formula	symmetry	system	functional	remark	result
SrCaHf2N4	P4mm	-	r2SCAN	without LO-TO splitting	maximum zone-center phonon frequency (no LO-TO splitting) 755 cm^-1
IrPdCuAl	F-43m	+1% uniaxial strain along [110]	GAM	-	mean atomic volume 14 Å^3/atom
AgCuCa	Imma	-	MACE-MPA-0 (machine-learned potential)	-	bulk modulus B 52 GPa
GaInB2P4	Amm2	-	r2SCAN	-	mean atomic volume 17 Å^3/atom